DFT results

fluorite-type PtSn2 (#225) (+2.4% biaxial strain in the (110) plane, other dimensions held) was studied in optB88-vdW, where its near-Fermi-level density of states (DOS, window half-width ≈ 0.2 eV) equals 0.426 states/eV per atom, its mean Fermi velocity ⟨v_F⟩ equals 8.494 10⁵ m/s, its strain energy per atom equals 14.47 meV/atom and its mean in-plane normal stress in the tension-positive convention equals 3.581 GPa.
Within GFN1-xTB (tight binding), Sn3Ge5 (P-4m2) (+1.5% biaxial strain in the (110) plane) (remark: without LO-TO splitting) is found to have a highest optical phonon frequency at Γ of 229 cm⁻¹.